Calculated properties

Crystal, Case, Method, Remark, Result
interstitial O near the interfaces of SiO2 on 4H-SiC(0001) and (000-1), "0.6 Å into the amorphous SiO2 from interface 2, the C face, (000-1), of 4H-SiC against SiO2, bonded to 1 C + 2 Si at charge +2, bonded to 2 Si at charge -2", HSE06, one site in one model; its depth differs with its charge; this method missed its lab check, effective correlation energy U for defect charge q = +1 -1.50 eV
Ga vacancy near the Al2O3/As-terminated In0.5Ga0.5As(001) interface, "8.4 Å into the In0.5Ga0.5As from interface 2, the lower As-terminated (001) face of In0.5Ga0.5As against Al2O3, at a site bonded to 4 As", r2SCAN, one site in one model; the defect moves or rebonds away from this site; not converged with the cell's size; the same calculation in HSE06 missed its lab check, effective correlation energy U for defect charge q = 0 -0.53 eV